Task: estimate the r2SCAN meta-GGA result for an In atom (bonded to 5 O; to 6 O without the defect; 2.23 Å from the defect) at an O vacancy (charge +2; the missing O was bonded to 3 In and 1 Zn; nearest metals In at 2.2 Å, In at 2.4 Å, In at 2.8 Å, In at 3.3 Å and Zn at 3.5 Å) in InGaZnO4 in a low-density amorphous state at 5.53 g/cm³ (remark: not checked against measurements; a learned potential made the glass; includes a lasting rearrangement of the glass; without the cell's charged background, about 0.2 eV higher per unit of positive charge; with the core hole its sign may differ).
Answer: initial-state In 1s binding-energy shift (relative to its element's mean in the defect-free film) 0.38 eV and initial-state In 1s binding-energy shift (relative to the same atom without the defect) 0.25 eV